crystal, symmetry, case, functional, remark, result
pyrochlore Lu2Ru2O7 (211) surface, -, on: cation, r2SCAN meta-GGA, with the H2O split, energy change upon H2O adsorption on a metal or metalloid ion -1.80 eV
spinel ZnFe2O4, Fd-3m, "(110) surface, on: cation", r2SCAN+U, with the H2O split, energy change upon H2O adsorption on a metal or metalloid ion -1.92 eV; ΔΔE_ads(H2O − NH3) at a metal/metalloid ion site -0.27 eV
AlTaO4 (001) surface, #12, -, r2SCAN meta-GGA, with the H2O split, energy change upon H2O adsorption on a metal or metalloid ion -1.21 eV; ΔΔE_ads(H2O − NH3) at a metal/metalloid ion site -0.07 eV
PbTi2O6 (311) surface, #60, on: cation, r2SCAN meta-GGA, -, energy change upon H2O adsorption on a metal or metalloid ion -1.49 eV; energy change upon NH3 adsorption on a metal or metalloid ion -1.53 eV; ΔΔE_ads(H2O − NH3) at a metal/metalloid ion site 0.03 eV
CaZr(BO3)2 (01-12) surface, #148, -, r2SCAN meta-GGA, -, energy change upon H2O adsorption on a metal or metalloid ion -0.90 eV; energy change upon NH3 adsorption on a metal or metalloid ion -0.92 eV; ΔΔE_ads(H2O − NH3) at a metal/metalloid ion site 0.03 eV
BaTi4O6 (210) surface, #123, -, r2SCAN+U, with the H2O split, energy change upon H2O adsorption on a metal or metalloid ion -1.13 eV; ΔΔE_ads(H2O − NH3) at a metal/metalloid ion site -0.28 eV
Fe7Ti3O15 (001) surface, #2, on: cation, r2SCAN+U, with the H2O split, energy change upon H2O adsorption on a metal or metalloid ion -1.22 eV; ΔΔE_ads(CO − H2O) at a metal/metalloid ion site 0.68 eV
SnV3O9 (010) surface, #9, -, r2SCAN+U, -, energy change upon H2O adsorption on a metal or metalloid ion -1.14 eV; energy change upon CO adsorption on a metal or metalloid ion -0.61 eV; ΔΔE_ads(CO − H2O) at a metal/metalloid ion site 0.52 eV